Calculated properties

According to DFT (PBEsol), hexagonal IrV$_{3}$Zr$_{2}$ (P6$_{3}$/mmc, No. 194) has a formation energy of -0.42 eV per atom. According to MACE-MPA-0 (machine-learned potential), the (11-20) surface of CsKNa2Te2 (P-3m1) (10.7 Å film) has a surface energy γ of 0.28 J/m^2. According to HSE06 hybrid DFT, trigonal Na$_{2}$RbCs$_{3}$As$_{2}$ (P3m1, No. 156) has a density of 3.470 g/cm³, a mean NN distance of 3.406 Å, an a of 5.414 Å, a unit cell dimension c of 12.82 Å, an average distance between Rb and its 11 nearest neighbours of 3.780 Å and an average distance between Cs and its 11 nearest neighbours of 3.893 Å. According to DFT-LDA, a neutral Tl-on-Sn antisite in TlSnCl3 (R-3) (30-atom cell) (remark: doubtful: the moment doesn't fit the electron count, so bands are partly filled on this k-mesh) has a net spin magnetic moment per cell of 0.778 μB and a highest spin moment of any atom of 0.276 μB. At the DFT (PBEsol) level, Sb$_{\mathrm{Ga}}$ (q = 0) (site 4 of 4) in triclinic Ga$_{4}$In$_{4}$As$_{3}$Sb$_{5}$ (P1, No. 1) (32-atom cell) shows a calculated HOMO-LUMO energy gap ΔE$_{HL}$ of 0.056 eV. According to DFT-LDA, V$_{\mathrm{Bi}}$ (q = 0) in cubic BiAuPdPt (F$\bar{4}$3m, No. 216) (32-atom cell) (remark: doubtful) has a N(E) within ~0.4 eV of E$_{F}$ of 0.474 states/eV per atom. At the r2SCAN meta-GGA level, cubic Mg$_{4}$TeS$_{3}$O$_{16}$ (P$\bar{4}$3m, No. 215) shows a CBM effective mass of 1.82 m_e. At the r2SCAN meta-GGA level, orthorhombic In$_{3}$Rh$_{3}$Nb$_{3}$Li$_{2}$Na (Imm2, No. 44) shows a bulk modulus B of 142 GPa. According to DFT (PBEsol), the orthorhombic FeUSi (010) surface (Pnma, No. 62) (7.7 Å film) has a work function φ of 4.18 eV. At the DFT (PBEsol) level, a substitutional Mg impurity at the Ni site in NiBaO3 (P63mc, #186) (1 in 6) shows an energy of substitution of -0.85 eV. At the r2SCAN meta-GGA level, the monoclinic OsSrO$_{3}$ (001) surface (C2/m, No. 12) (12.3 Å film) shows a CBM depth below vacuum of 4.14 eV. At the HSE06 hybrid DFT level, orthorhombic ZnSiN2 (Pna21) shows a calculated largest spacing between adjacent energy levels near the Fermi level of 4.818 eV and a calculated HOMO-LUMO energy gap ΔE$_{HL}$ of 4.818 eV. According to MS0, trigonal HgGeSe (P3m1, No. 156) has a N(E) within ~0.2 eV of E$_{F}$ of 0.227 states/eV per atom and a mean Fermi velocity ⟨v$_{F}$⟩ of 7.651 10⁵ m/s. At the SevenNet-0 (machine-learned potential) level, the triclinic Ni$_{7}$Co$_{4}$Fe (001) surface (P$\bar{1}$, No. 2) (12.0 Å film) shows a surface energy γ of 1.67 J/m^2. At the vdW-DF-C09 level, the tetragonal Ga$_{2}$Rh$_{3}$V (110) surface (P4/mmm, No. 123) (8.0 Å film) shows a N(E) within ~0.2 eV of E$_{F}$ of 0.653 states/eV per atom. According to r2SCAN meta-GGA, Hf$_{\mathrm{Ca}}$ in orthorhombic Ag$_{2}$Ca (Imma, No. 74) (1 in 8) has an a of 4.654 Å, a b of 7.094 Å, a unit cell dimension c of 8.131 Å, an average bond length at the dopant site (16 nearest neighbors) of 3.356 Å and a ΔV/V (per-atom volumes) of -2.976 %. According to PET-OMat-S (machine-learned potential), monoclinic Sn$_{2}$Ni$_{2}$Sb (P2$_{1}$/m, No. 11) (remark: without LO-TO splitting) has a maximum zone-center phonon frequency (no LO-TO splitting) of 206 1/cm. At the MACE-MPA-0 (machine-learned potential) level, monoclinic Ni$_{5}$FeB$_{4}$ (C2/m, No. 12) shows an isotropic shear modulus μ (Hill approximation) of 72.52 GPa, a modulus of elasticity (Hill average) of 197.6 GPa, a highest Γ-point phonon frequency of the simulation cell of 674.7 1/cm, a polycrystalline Poisson's ratio ν (Hill average) of 0.362, a longitudinal sound velocity v$_{l}$ (polycrystalline) of 6.693 km s⁻¹ and an aggregate shear-wave velocity V$_{S}$ of 3.112 km s⁻¹. According to DFT (PBEsol), the orthorhombic AgW$_{7}$ (100) surface (Cmmm, No. 65) (7.9 Å film) has a work function φ of 4.32 eV. At the HSEsol level, triclinic BiTeSe$_{4}$ (P$\bar{1}$, No. 2) shows a calculated bandgap of 0.00 eV. According to DFT (PBEsol), monoclinic La$_{10}$N$_{2}$O$_{4}$Se$_{7}$S (Cm, No. 8) has a CBM effective mass of 1.20 m_e. At the DFT (PBEsol) level, Co$_{\mathrm{Si}}$ (6-fold site) in hexagonal BaSi$_{4}$O$_{9}$ (P$\bar{6}$c2, No. 188) (1 in 8) shows a net spin magnetic moment per cell of 1 μB and a highest spin moment of any atom of 0.721 μB. At the DFT (PBEsol) level, tetragonal Ga$_{3}$MgCa (I$\bar{4}$m2, No. 119) shows a formation energy of -0.40 eV per atom. According to HSE12s, tetragonal TiSiC$_{2}$ (P$\bar{4}$m2, No. 115) has a calculated bandgap of 1.03 eV.